Crystal; Space group; Case; Theory; Remark; net spin magnetic moment per cell [μB]; Largest single-site spin moment (m_max) [μB]
delafossite PdCoO₂; -; N-on-O substitution, 25% N doping; WC; -; 0.539; 0.383
trigonal Cl3 La1; P3̄; Se-on-Cl substitution, on 1 of 18 sublattice sites; WC; -; 1; 0.757
wurtzite InP; P63mc; Ge substituting for P, 5.56% Ge; DFT (PBE); doubtful; 0.222; 0.032
beta-CrPO4; Cmcm; Sn substituting for P, 25% Sn; DFT (r2SCAN); not the ground state; 11; 2.835
Cs2Na2TeS; P4mm; neutral Cs vacancy (14-fold site), 24-atom cell; DFT (LDA); doubtful; 0.026; 0.002
beta-MnO₂; P4₂/mnm; neutral O vacancy, periodic cell with 24 atoms; hybrid DFT (HSE06); -; 0.000; 3.091
CdCr₂Se₄ spinel; -; neutral Cd on the Cr site, periodic cell with 28 atoms; DFT (PBEsol); -; 20; 2.784
rhombohedral Al3 O6 Y1; R3; neutral Al vacancy (site 1 of 3), periodic cell with 40 atoms; DFT (PBE); -; 2.999; 0.349